{"compound": "Pb3Bi", "space_group": "P-6m2", "method": "DFT-r2SCAN", "mean atomic volume [Å^3/atom]": 31.1}
{"compound": "KNiCoF6", "space_group": "P2/m", "method": "r2SCAN+U fit to orders, Monte Carlo", "antiferromagnetic ordering temperature T_N by total-energy mapping [K]": 352}
{"compound": "Heusler Ru2TiGa", "method": "DFT-r2SCAN", "shear modulus [GPa]": 98.7, "elastic modulus (E) [GPa]": 259}
{"compound": "EuAlSiN3", "space_group": "Cc", "method": "r2SCAN+U, with Eu²⁺ and U = 5 eV", "lowest-lying empty 4f level position calculated with r2SCAN + Hubbard U [eV]": 10.5, "uppermost filled 4f level position calculated with r2SCAN + Hubbard U [eV]": 0.5}
{"compound": "magnesium germanium diphosphide (MgGeP2)", "space_group": "I-42d", "method": "r2SCANh", "theoretical smallest direct band-gap energy Eg,dir [eV]": 2.19, "density [g cm⁻³]": 3.01, "energy above the convex hull of competing phases [meV per atom]": 3, "experiment": "MgGeP2 (sphalerite, F-43m): band gap = 2.0 eV, density = 2.92 g/cm³ (298 K, X-ray)"}
{"compound": "chalcopyrite copper aluminium diselenide", "space_group": "I-42d", "method": "DFT-r2SCAN", "density [g cm⁻³]": 4.77, "energy above the convex hull of competing phases [meV per atom]": -37, "E_coh [eV atom⁻¹]": 3.89, "experiment": "density = 4.7 g/cm³ (chalcopyrite)"}
{"compound": "Pb3HgBr6", "space_group": "P21/m", "method": "DFT-r2SCAN", "density [g cm⁻³]": 6.47, "energy above the convex hull of competing phases [meV per atom]": 34, "E_coh [eV atom⁻¹]": 2.62}
{"compound": "LiMnF4", "space_group": "P1", "method": "r2SCAN+U", "mean atomic volume [Å^3/atom]": 14.8}
{"compound": "ZrCrSi", "space_group": "Pnma", "method": "DFT-r2SCAN", "largest atom-resolved magnetic moment [μB]": 2.72, "magnetisation μ0M [T]": 0.00, "magnitude of the spin polarization at the Fermi level [%]": 0.0, "energy change from FM to the most stable non-FM ordering [meV per magnetic atom]": -217}
{"compound": "Heusler Pd2MnIn", "method": "DFT-r2SCAN", "mean atomic volume [Å^3/atom]": 16.2}
{"compound": "CsTiCl3", "space_group": "Cmcm", "method": "r2SCAN+rVV10", "magnetization M [Bohr magnetons per atom]": 0.00}
{"compound": "MoSi2-type Ti2Zn", "space_group": "I4/mmm", "method": "DFT-r2SCAN", "formation energy from the elements [eV atom⁻¹]": -0.18}